Task: estimate the r²SCAN result for an In atom (bonded to 6 O; 2.54 Å from the defect) at interstitial H (charge -1; as a hydroxyl; nearest metals Zn at 2.1 Å, Ga at 2.4 Å, In at 2.5 Å, Zn at 2.6 Å and Zn at 2.7 Å) in amorphous InGaZnO4 (remark: not checked against measurements; a learned potential made the glass; metals trap two of the electrons, and in HSE06 such forms are almost never as stable as charge +1; includes a lasting rearrangement of the glass; without the cell's charged background, about 0.2 eV higher per unit of positive charge; with the core hole its sign may differ).
Answer: initial-state ΔBE(In 1s) vs. the In mean in the defect-free film 0.38 eV and initial-state In 1s core-level shift (CLS) from the same atom's binding energy in the pristine structure 0.51 eV

Q: What does r²SCAN give for an In atom (bonded to 4 O and 1 H; to 5 O without the defect; 1.80 Å from the defect) at an O vacancy holding two H (charge +2; as one H on metal and a hydroxyl; the missing O was bonded to 1 In, 1 Ga and 2 Zn; nearest metals In at 1.8 Å, Zn at 2.0 Å, Zn at 2.2 Å, Ga at 2.4 Å and Zn at 3.6 Å) in a-InGaZnO (In:Ga:Zn = 2:1:1) (remark: not checked against measurements; a learned potential made the glass; without the cell's charged background, about 0.2 eV higher per unit of positive charge; with the core hole its sign may differ)?
A: The initial-state ΔBE(In 1s) vs. the In mean in the defect-free film is 0.73 eV and the initial-state In 1s core-level shift (CLS) from the same atom's binding energy in the pristine structure is 0.71 eV.

Task: estimate the r²SCAN result for an In atom (bonded to 5 O; 3.89 Å from the defect) at an O vacancy holding one H (charge -1; as H on metal; the missing O was bonded to 2 In and 2 Ga; nearest metals Ga at 2.0 Å, In at 2.1 Å, In at 2.2 Å, Ga at 2.2 Å and In at 3.5 Å) in a-InGaZnO (In:Ga:Zn = 3:2:1) (remark: not checked against measurements; a learned potential made the glass; metals trap two of the electrons, and in HSE06 such forms are almost never as stable as charge +1; without the cell's charged background, about 0.2 eV higher per unit of positive charge; with the core hole its sign may differ).
Answer: initial-state ΔBE(In 1s) vs. the In mean in the defect-free film 0.26 eV and initial-state In 1s core-level shift (CLS) from the same atom's binding energy in the pristine structure -0.04 eV

Q: What does r²SCAN give for an In atom (bonded to 6 O; to 5 O without the defect; 3.35 Å from the defect) at an O vacancy holding one H (charge +1; as H on metal; the missing O was bonded to 2 In and 1 Zn; nearest metals In at 1.8 Å, Zn at 1.9 Å, In at 2.1 Å, In at 3.3 Å and Zn at 3.4 Å) in amorphous In-Ga-Zn oxide (In:Ga:Zn = 3:1:1) (remark: not checked against measurements; a learned potential made the glass; includes a lasting rearrangement of the glass; without the cell's charged background, about 0.2 eV higher per unit of positive charge; with the core hole its sign may differ)?
A: The initial-state ΔBE(In 1s) vs. the In mean in the defect-free film is 0.38 eV and the initial-state In 1s core-level shift (CLS) from the same atom's binding energy in the pristine structure is -0.09 eV.

Task: estimate the r²SCAN result for an In atom (bonded to 5 O; to 6 O without the defect; 2.56 Å from the defect) at interstitial H (charge -1; as a hydroxyl; nearest metals In at 2.6 Å, In at 2.6 Å, In at 2.8 Å, In at 2.9 Å and In at 3.0 Å) in amorphous In2O3 (remark: not checked against measurements; a learned potential made the glass; it may ionize in a larger cell; metals trap two of the electrons, and in HSE06 such forms are almost never as stable as charge +1; includes a lasting rearrangement of the glass; without the cell's charged background, about 0.2 eV higher per unit of positive charge; with the core hole its sign may differ).
Answer: initial-state ΔBE(In 1s) vs. the In mean in the defect-free film 0.21 eV and initial-state In 1s core-level shift (CLS) from the same atom's binding energy in the pristine structure 0.27 eV